Calculated properties

Crystal, Space group, Case, Method, Remark, Result
La2Hf2O7 glass, -, "reaction Hf-O + H2 → Hf-H + H-O of one molecule with one Hf-O bond, at one 2.15 Å bond picked for a low transition state and for a low product, with the attacked Hf bonded to 6 O, and the leaving O to 2 Hf and 2 La at angles of 90°, 123° and 126° to the bond", r2SCAN+rVV10, "barely checked against measurements; a learned potential made the glass; other bonds change too; probably about 0.2 eV too low, to judge by coupled cluster on molecules; the search is unsure in glasses with a metal", activation barrier (from the molecule's lowest state beside the bond) 0.11 eV
gaseous RuHCl2I(CO)2, -, -, ωB97X-D3(BJ), -, dipole moment 0.87 D
polar orthorhombic (Pca21) ZrO2 with Er on 6.25% of the cation sites and compensating vacancies on 1.56% of the O sites, -, "clamped to the polar phase's (111) plane at -2% biaxial strain, in its own lowest orientation, one quasi-random Zr30Er2O63 cell", r2SCAN+rVV10, not checked against measurements, energy relative to the polar Pca21 film -0.6 meV per formula unit
hexagonal Si2Ta, P6_222, rhenium on the tantalum site, optB86b-vdW on r2SCAN geometries, not checked against measurements, solution energy (against bulk Re and bulk Ta) 0.84 eV
O dangling bond (backed by one Si) with added H near the interface of SiO2 on Si(110) (model 2), -, 3.6 Å into the amorphous SiO2 from interface 2, hybrid DFT (HSE06), one site in one model; a lower structure may be missing; this method missed its lab check, binding energy (positive if bound) relative to a free H atom (Fermi level at the VBM of Si) 5.17 eV; binding energy (positive if bound) relative to a free H atom (Fermi level at mid-gap of Si) 4.60 eV; binding energy (positive if bound) relative to a free H atom (Fermi level at the CBM of Si) 4.04 eV
a-InGaZnO (In:Ga:Zn = 2:1:3), -, "Zn atom (bonded to 5 O at 1.99 to 2.22 Å), defect-free, quenched sample 3", r2SCAN with semicore states, such values missed their lab check; a learned potential made the glass, quadrupole coupling C_Q of ⁶⁷Zn 10.0 MHz
In_5 on ML 1T-PtSe2, -, "lowest form found, unreacted with the surface", r2SCAN+rVV10, this method missed its lab check, binding energy per atom against isolated adatoms (positive if bound) 0.18 eV; energy to detach one atom as an isolated adatom 0.23 eV; binding energy per atom against free atoms (positive if bound) 2.00 eV; energy to split into adsorbed clusters of 3 and 2 atoms 0.61 eV
Ge impurity at the (11-22) symmetric tilt boundary with [1-100] tilt axis in hexagonal close-packed Ru, -, one solute atom per 0.95 nm², DFT (r2SCAN), not checked against measurements; the host has moments that may be an artifact, free-surface segregation energy from a substitutional site in bulk Ru (negative if bound) (solute at its most stable site on either fracture surface) -2.23 eV
the reaction SiHOC(CH3)(CHC(CH3)(O))* → acac* + SiH* on Rh(100), -, acac: acetylacetonate, r2SCAN+rVV10//rev-vdW-DF2, "the same calculation in rev-vdW-DF2 missed its lab check; the barrier may be too low, as DFT didn't follow the whole path", activation barrier from the adsorbed reactant 0.45 eV
"Si(111), with one H on each top Si atom", -, "etch step (*Si)SiI3 + HF(g) → *SiH + SiI3F(g) (HF breaking the last Si-Si back bond), 1.15 nm² cell", HSE06-D3(BJ)//r2SCAN+rVV10 with a ωB97M-V cluster correction, r2SCAN+rVV10 missed its lab check on barriers; a lower path may exist, activation barrier (from the adsorbed state) 2.26 eV; transition-state energy (relative to the separated reactants) 2.07 eV; reverse barrier (from the adsorbed products) 3.21 eV
"monoclinic HfO2, space group P21/c, with Sc on 6.25% and V on 6.25% of cation sites", -, "stress-free, one quasi-random Hf28Sc2V2O64 cell", r2SCAN+rVV10, -, effective coordination number of Sc 6.2; mean bond length of Sc 2.132 Å; effective coordination number of Hf 6.6; mean bond length of Hf 2.119 Å; effective coordination number of V 4.5; mean bond length of V 1.840 Å
cubic AlOs, Pm-3m, "lithium on the osmium site, rich limits set by the pure elements or spontaneous vacancies, ignoring other compounds", optB86b-vdW on r2SCAN geometries, not checked against measurements, "solution energy (Os-rich, Li from bulk Li) 0.34 eV; solution energy (Al-rich, Li from bulk Li) -0.39 eV"
a-InGaZnO (In:Ga:Zn = 1:2:1), -, "O atom (bonded to 2 In and 2 Ga at 1.94 to 2.44 Å), defect-free, quenched sample 8", LAK on r2SCAN geometries, such values missed their lab check; a learned potential made the glass, quadrupole coupling C_Q of ¹⁷O 4.98 MHz
"Mg- and Ta-codoped o-HfO2 (Pca2₁), Mg at 3.12% and Ta at 6.25% of the cation sublattice", -, "stress-free, one quasi-random Hf29Ta2MgO64 cell, single domain, axis 1 the long one and 3 along the polarization as counted from fluorite", DFT (r2SCAN), not checked against measurements, "piezoelectric constant d33 -1.6 pm/V; piezoelectric constant d31 -4.5 pm/V; piezoelectric constant d32 -1.6 pm/V; piezoelectric constant d15 -3.7 pm/V; piezoelectric constant d24 6.6 pm/V; piezoelectric constant d33,f of a clamped film (along c) -3.24 pm/V"
Mo substituting for Ir at the Σ5 (310)[001] symmetric tilt grain boundary in CsCl-type IrAl, -, "substituting on the most open Ir site, one solute atom per 0.85 nm²", DFT (r2SCAN), not checked against measurements, segregation energy from a substitutional site in bulk IrAl (negative if bound) -0.03 eV
monoclinic O2Zr, P2_1/c, "germanium on the zirconium site paired with chlorine on the oxygen site, charge 0, spin 1/2, on the O site with 3 Zr at a mean 2.09 Å, about C1 symmetry, nucleus: Zr with 6 O at 2.05 to 2.24 Å and 1 Cl at 2.44 Å, 4.57 Å from the atom with the most spin", hybrid DFT (HSE06), this charge is never the stable one; the isotropic part is numerically unsure by about 3 MHz; the isotropic part lacks core polarization, isotropic ⁹¹Zr hyperfine coupling a -9.94 MHz